## TiSn(PO4)2 in #11, evaluated at temperature T = 300 K
r2SCAN results
phonon frequency at which cumulative κ_lat reaches 50% of the total: 58 cm^-1
phonon frequency at which cumulative κ_lat reaches 90% of the total: 265 cm^-1

## BiAlO3 in #26, evaluated at temperature T = 300 K
r2SCAN results
median group velocity of heat-carrying phonons along the direction of lowest thermal conductivity: 2.0 km/s
median τ of heat-carrying phonons along the direction of lowest κ: 6.7 ps

## CaB5O7F3 in #36, electron carriers
HSE06 + spin-orbit coupling results
highest power factor normalised by the relaxation time at room temperature: 3.4 ×10¹⁰ W/(m K² s)
highest power factor normalised by the relaxation time at 600 K: 8.9 ×10¹⁰ W/(m K² s)
highest power factor normalised by the relaxation time at 900 K: 17 ×10¹⁰ W/(m K² s)

## La6MgSn2S14 in #143
r2SCAN results
Fröhlich α (holes): 1.76
binding energy E_pol of a hole polaron: 59 meV
polaron mass for holes: 1.0 m₀
mean LO phonon frequency ω_LO: 32 meV